orthorhombic La₂TiO₅, (001) biaxial strain, ε = +2%
functional: GGA-PBEsol
longest distance from La to its first shell of neighbours: 2.569 Å
strain normal to the (001) plane: -2.465 %

Li₃InAs₂Mo₂O₁₄ (#2)
functional: r²SCAN
volume: 12 Å³/atom